DFT results

compound & symmetry & case & theory & calculated band gap [eV] \\
\hline
NiPdF$_6$ & R-3, #148 & ↑↑↓↓ spin order & r²SCAN & 1.49 \\